First-principles data

When SnGe5Si2 [P3m1] (P3m1 order with 10% unlike pairs) is calculated with r²SCAN, the density is 4.766 g/cm^3, the mean nearest-neighbour (NN) spacing is 2.453 angstrom, the unit-cell parameter a is 4.034 angstrom and the unit-cell edge length c is 26.60 angstrom.
When Mg$_2$CdWTe$_6$ [#59] is calculated with PBEsol, the density is 5.843 g/cm^3, the mean nearest-neighbour (NN) spacing is 2.760 angstrom, the unit-cell parameter a is 8.724 angstrom, the b lattice parameter is 8.912 angstrom, the unit-cell edge length c is 8.118 angstrom and the closest interatomic contact involving tungsten is 2.625 angstrom.
Experiment gives FePt2Ni (ferronickelplatinum, P4/mmm) a density of 15.39 g/cm³. We ran PBE on FePt2Ni [Pmmm] and found that its density is 15.31 g/cm^3, its mean nearest-neighbour (NN) spacing is 2.663 angstrom, its unit-cell parameter a is 2.719 angstrom, its b lattice parameter is 3.682 angstrom, its unit-cell edge length c is 5.468 angstrom and its ⟨d⟩ from the Fe site to its 12 NNs is 2.690 angstrom.
We ran PBEsol on RuSn2 [P42/mnm] and found that its density is 8.013 g/cm^3, its mean nearest-neighbour (NN) spacing is 2.587 angstrom, its unit-cell parameter a is 6.550 angstrom, its unit-cell edge length c is 3.271 angstrom and its ⟨d⟩ from the Sn site to its 6 NNs is 3.007 angstrom.
When VSnSe$_4$ [#164] is calculated with PBE+D3(BJ), the density is 6.014 g/cm^3, the mean nearest-neighbour (NN) spacing is 2.612 angstrom, the unit-cell parameter a is 3.649 angstrom, the unit-cell edge length c is 11.63 angstrom and the ⟨d⟩ from the Se site to its 3 NNs is 2.612 angstrom.
When Bi$_2$PSe$_3$ [#156] is calculated with PBE+D3(BJ), the density is 7.388 g/cm^3, the mean nearest-neighbour (NN) spacing is 2.803 angstrom, the unit-cell parameter a is 4.025 angstrom, the unit-cell edge length c is 21.98 angstrom and the avg. 1NN shell distance (P site) is 2.709 angstrom.
As measured, SiC (hexagonal or cubic) has a density of 3.217 g/cm³. When silicon carbide [#187] is calculated with PBEsol, the density is 3.728 g/cm^3, the mean nearest-neighbour (NN) spacing is 2.079 angstrom, the unit-cell parameter a is 2.838 angstrom, the unit-cell edge length c is 2.561 angstrom and the closest interatomic contact involving silicon is 2.079 angstrom.
We ran PBE+D3(BJ) on W$_2$Ti$_2$S$_3$Se$_5$ [#156] and found that its density is 6.794 g/cm^3, its mean nearest-neighbour (NN) spacing is 2.476 angstrom, its unit-cell parameter a is 3.303 angstrom, its unit-cell edge length c is 24.69 angstrom and its ⟨d⟩ from the Ti site to its 6 NNs is 2.476 angstrom.
When Au$_5$Pd$_3$Sn$_8$ [#164] is calculated with PBEsol, the density is 11.01 g/cm^3, the mean nearest-neighbour (NN) spacing is 2.760 angstrom, the unit-cell parameter a is 4.192 angstrom, the unit-cell edge length c is 22.34 angstrom and the ⟨d⟩ from the Pd site to its 8 NNs is 2.750 angstrom.
In experiments on unstrained BaZrO3 (cubic, Pm-3m), the density is 6.26 g/cm³ (theoretical density). When cubic BZO [#221] ((001) in-plane biaxial strain of -1.5%) is calculated with PBE, the density is 6.174 g/cm^3, the mean nearest-neighbour (NN) spacing is 2.269 angstrom, the d$_{min}$(Ba–first shell) is 2.950 angstrom, the maximum first-shell bond length around barium is 2.986 angstrom and the (001) out-of-plane strain is 0.862 %.
When Ni$_3$Pd$_3$Sn$_2$ [#6] is calculated with PBE, the density is 10.26 g/cm^3, the mean nearest-neighbour (NN) spacing is 2.669 angstrom, the unit-cell parameter a is 4.691 angstrom, the b lattice parameter is 4.466 angstrom, the unit-cell edge length c is 5.663 angstrom and the interaxial angle β in the conventional cell is 90.41 °.
Experimentally, SiRu (Pm-3m) has a density of 8.5 g/cm³ (β, B2) and a = 2.9 Å (α, CsCl type). We ran PBE on CsCl-type SiRu [Pm-3m] and found that its density is 8.462 g/cm^3, its mean nearest-neighbour (NN) spacing is 2.544 angstrom, its unit-cell parameter a is 2.937 angstrom and its ⟨d⟩ from the Si site to its 8 NNs is 2.544 angstrom.
We ran PBEsol on cadmium sulfite [#11] and found that its density is 5.094 g/cm^3, its mean nearest-neighbour (NN) spacing is 1.689 angstrom, its unit-cell parameter a is 4.170 angstrom, its b lattice parameter is 5.204 angstrom, its unit-cell edge length c is 6.039 angstrom and its interaxial angle β in the conventional cell is 106.8 °.
In experiments on FePt (P4/mmm), a = 2.72, c = 3.72 Å (tetragonal, primitive tetragonal cell, X-ray powder diffraction). In experiments on FePt (tetraferroplatinum, tetragonal, P4/mmm), the density is 15.16 g/cm³. We ran PBE on L10 iron platinum [#123] and found that its density is 14.90 g/cm^3, its mean nearest-neighbour (NN) spacing is 2.695 angstrom, its unit-cell parameter a is 2.724 angstrom, its unit-cell edge length c is 3.769 angstrom and its ⟨d⟩ from the Fe site to its 12 NNs is 2.705 angstrom.
Measurements on YB6 (Pm-3m) find a density of 3.7 g/cm³ and a = 4.07 Å (D2_1 (CaB6 type)). When yttrium hexaboride [#221] is calculated with r²SCAN, the density is 3.734 g/cm^3, the mean nearest-neighbour (NN) spacing is 1.824 angstrom, the unit-cell parameter a is 4.089 angstrom and the ⟨d⟩ from the Y site to its 24 NNs is 3.004 angstrom.
We ran PBE on TaSbO$_5$ [#107] and found that its density is 4.825 g/cm^3, its mean nearest-neighbour (NN) spacing is 1.908 angstrom, its unit-cell parameter a is 5.323 angstrom, its unit-cell edge length c is 9.296 angstrom and its ⟨d⟩ from the Sb site to its 5 NNs is 1.925 angstrom.
In experiments on TaC (NaCl type, Fm-3m) at ambient pressure, the density is 14.5 g/cm³ (X-ray density). When WC-type TaC [P-6m2] (at 3 GPa) is calculated with PBEsol, the density is 14.26 g/cm^3, the mean nearest-neighbour (NN) spacing is 2.251 angstrom and the closest interatomic contact involving tantalum is 2.251 angstrom.
We ran PBE+D3(BJ) on CuSnO$_2$ [#99] and found that its density is 5.909 g/cm^3, its mean nearest-neighbour (NN) spacing is 2.035 angstrom, its unit-cell parameter a is 3.858 angstrom, its unit-cell edge length c is 4.044 angstrom and its ⟨d⟩ from the Cu site to its 4 NNs is 1.960 angstrom.
We ran PBE on In$_2$AsSb [#9] and found that its density is 5.360 g/cm^3, its mean nearest-neighbour (NN) spacing is 2.733 angstrom, its unit-cell parameter a is 9.059 angstrom, its b lattice parameter is 15.67 angstrom, its unit-cell edge length c is 8.709 angstrom and its interaxial angle β in the conventional cell is 121.3 °.
In the lab, CdSe (P63mc) shows a density of 5.74 g/cm³ (300 K) and a = 4.3, c = 7.002 Å (wurtzite). When wurtzite cadmium selenide is calculated with PBE+D3(BJ), the density is 5.564 g/cm^3, the mean nearest-neighbour (NN) spacing is 2.646 angstrom, the unit-cell parameter a is 4.321 angstrom, the unit-cell edge length c is 7.063 angstrom and the closest interatomic contact involving cadmium is 2.646 angstrom.
We ran PBE+D3(BJ) on SnC$_7$ [#187] and found that its density is 3.410 g/cm^3, its mean nearest-neighbour (NN) spacing is 1.677 angstrom, its unit-cell parameter a is 2.905 angstrom, its unit-cell edge length c is 13.52 angstrom and its ⟨d⟩ from the Sn site to its 3 NNs is 1.677 angstrom.
We ran PBE on Pt$_4$SiGe$_3$ [#146] and found that its density is 13.05 g/cm^3, its mean nearest-neighbour (NN) spacing is 2.533 angstrom, its unit-cell parameter a is 7.241 angstrom, its unit-cell edge length c is 8.630 angstrom and its ⟨d⟩ from the Pt site to its 13 NNs is 2.998 angstrom.
When Mo3Ga [Cmmm] is calculated with r²SCAN, the density is 9.570 g/cm^3, the mean nearest-neighbour (NN) spacing is 2.686 angstrom, the unit-cell parameter a is 3.195 angstrom, the b lattice parameter is 4.476 angstrom, the unit-cell edge length c is 8.677 angstrom and the ⟨d⟩ from the Mo site to its 14 NNs is 2.905 angstrom.
We ran PBEsol on Co$_3$Au$_3$Sn$_2$ [#38] (uniaxially strained by -3% along [100]) and found that its density is 12.82 g/cm^3, its mean nearest-neighbour (NN) spacing is 2.565 angstrom, its d$_{min}$(Sn–first shell) is 2.598 angstrom and its maximum first-shell bond length around tin is 2.920 angstrom.
We ran PBE on TaVWC3 [Imm2] and found that its density is 12.12 g/cm^3, its mean nearest-neighbour (NN) spacing is 2.149 angstrom, its unit-cell parameter a is 3.079 angstrom, its b lattice parameter is 4.358 angstrom, its unit-cell edge length c is 9.226 angstrom and its ⟨d⟩ from the V site to its 6 NNs is 2.154 angstrom.
Experimentally, PbSe (Fm-3m) has a density of 8.15 g/cm³ (cubic) and a = 6.14 Å (cubic). We ran PBE on rocksalt lead(II) selenide [#225] and found that its density is 7.907 g/cm^3, its mean nearest-neighbour (NN) spacing is 3.109 angstrom, its unit-cell parameter a is 6.218 angstrom and its ⟨d⟩ from the Se site to its 6 NNs is 3.109 angstrom.
When WSnTe4 [P3m1] is calculated with r2SCAN+rVV10, the density is 7.662 g/cm^3, the mean nearest-neighbour (NN) spacing is 2.834 angstrom, the unit-cell parameter a is 3.854 angstrom, the unit-cell edge length c is 13.70 angstrom and the ⟨d⟩ from the Te site to its 3 NNs is 2.835 angstrom.
When GaSbSe$_3$ [#62] is calculated with PBE+D3(BJ), the density is 5.354 g/cm^3, the mean nearest-neighbour (NN) spacing is 2.470 angstrom, the unit-cell parameter a is 13.33 angstrom, the b lattice parameter is 3.953 angstrom, the unit-cell edge length c is 10.08 angstrom and the ⟨d⟩ from the Ga site to its 6 NNs is 2.738 angstrom.
Measurements on unstrained ScRu (B2, Pm-3m) find a density of 7.4 g/cm³. We ran PBE on B2 ScRu ((001) in-plane biaxial strain of -1.5%) and found that its density is 7.442 g/cm^3, its mean nearest-neighbour (NN) spacing is 2.767 angstrom, its d$_{min}$(Ru–first shell) is 2.767 angstrom, its maximum first-shell bond length around ruthenium is 2.767 angstrom and its (001) out-of-plane strain is 1.224 %.
When CdZnS$_2$ [#156] is calculated with PBEsol, the density is 4.579 g/cm^3, the mean nearest-neighbour (NN) spacing is 2.373 angstrom, the unit-cell parameter a is 3.938 angstrom, the unit-cell edge length c is 6.532 angstrom and the ⟨d⟩ from the S site to its 4 NNs is 2.428 angstrom.
When Hf$_3$SnO$_8$ [#25] is calculated with PBE, the density is 9.455 g/cm^3, the mean nearest-neighbour (NN) spacing is 2.048 angstrom, the unit-cell parameter a is 3.572 angstrom, the b lattice parameter is 7.239 angstrom, the unit-cell edge length c is 5.313 angstrom and the ⟨d⟩ from the Sn site to its 4 NNs is 2.056 angstrom.
We ran PBE on ReMoO$_6$ [#65] and found that its density is 5.237 g/cm^3, its mean nearest-neighbour (NN) spacing is 1.886 angstrom, its unit-cell parameter a is 7.393 angstrom, its b lattice parameter is 12.82 angstrom, its unit-cell edge length c is 7.589 angstrom and its ⟨d⟩ from the Re site to its 6 NNs is 1.884 angstrom.